compound, case, method, remark, "adsorption energy, negative when adsorption is favourable [eV]"
"EtOH adsorbed on dried amorphous SiO2, with strained, exposed Si and 1.4 free OH per nm²", "coverage 0.69 per nm², intact", RPA+rSE@PBEsol//r2SCAN+rVV10, "the same calculation in CCSD(T)-corrected RPA+rSE missed its lab check; one small patch, and a learned potential made the glass; the surface is metastable, as it has a lower form", -1.44